{"formula": "BaCa7Pb16", "sg": "Pm", "xc": "HISS", "remark": "doubtful: the cell and its end members may not have kept one structure", "mixing enthalpy with respect to Pnma BaPb2 and Pnma CaPb2 [meV per atom]": 14.37}
{"formula": "BaCaPb4", "sg": "Pnma", "xc": "HISS", "remark": "doubtful: the cell and its end members may not have kept one structure", "mixing enthalpy with respect to Pnma BaPb2 and Pnma CaPb2 [meV per atom]": 32.46}